Simulation summary

the RPA on the volume (on r2SCAN's orbitals) gives Mg2GaPN4 [Pmn21] a V$_0$ (RPA) of 10.99 Å^3/atom.